Calculated properties

r²SCAN predicts that N-doped monoclinic HfO2 (P21/c) with N on 3.12% of anion sites and charge-compensating vacancies on 1.56% of O sites (lattice-matched to the (111) plane of the polar phase at +2% biaxial strain, in its own lowest-energy orientation, Hf32O61N2 supercell) (remark: not checked against measurements) has a shortest axis of the pseudocubic unit cell of 4.955 angstrom, an intermediate pseudocubic lattice constant of 5.128 angstrom and a longest pseudocubic lattice parameter of 5.307 angstrom. rev-vdW-DF2 gives MoBr4* + SiI3* → MoBr3* + SiBrI3* on tetragonal MoSi2(112) (Si termination) (remark: this method puts whole depositions too far uphill) a reaction energy with each species adsorbed separately of -0.47 eV. HISS predicts that an O vacancy with added NH near the interface of amorphous HfO2 on amorphous InGaZn4O7 (within non-crystalline HfO2, 0.2 Å from interface no. 1) (remark: one site in one model; shallow levels aren't counted; the passivant doesn't stay bonded at the defect; includes a wider rearrangement of the stack) has a lowest-formation-energy charge state with the Fermi level at the valence band edge of amorphous InGaZn4O7 of 4 e and a stable charge state at the CBM of amorphous InGaZn4O7 of 0.00 e. harmonic transition-state theory on RPBE//rev-vdW-DF2 predicts that the reaction Al(CH3)3* + ScCl3* → Al(CH3)3Cl* + ScCl2* on Al/Sc-terminated Al3Sc(111) (remark: only an estimate, as no saddle converged) has a log10(k_f/s⁻¹) at 200 °C, per site at unit coverages of 1.6, a log10(k_f/s⁻¹) at 300 °C, per site at unit coverages of 3.3 and a log10(k_f/s⁻¹) at 400 °C, per site at unit coverages of 4.6.